DFT results

NbVN2 (space group P3m1), on the lattice of NbAlN2
functional: PBEsol+DMFT
largest local d moment surviving at long times in the paramagnet: 0.435 μ_B
maximum instantaneous local moment of a d shell: 1.801 μ_B
quasiparticle mass enhancement: 1.375